| Compound | System | Functional | Remark | Reaction barrier measured from the adsorbed reactant [eV] |
|---|---|---|---|---|
| splitting of surface-bound H2O into surface-bound OH and one hydrogen adatom on rhodium (211) precovered with methylcyclopentadienyl at an areal density of 1.7 nm⁻² | 1.78 nm² cell | rev-vdW-DF2 | this method missed its lab check on clean surfaces' barriers; the layer rearranges into a lower form than its reference; the layer has a lower arrangement that the search missed; counts from the reactant's rearranged layer | 0.61 |